First-principles data

KCu₂BN₂ [I4/mmm, tetragonal] was studied in PET-OMat-S (machine-learned potential) (remark: doubtful: the cell is unstable against strain in DFT), where its elastic stiffness constant C11 equals 41.32 GPa, its elastic stiffness constant C12 equals 135.8 GPa, its elastic stiffness constant C13 equals 72.15 GPa, its elastic stiffness constant C33 equals 158.8 GPa and its elastic stiffness constant C44 equals 28.91 GPa.

Within HSE06@PBE, KSrI₃ [P4/mbm, tetragonal] is found to have a calculated Eg of 4.34 eV.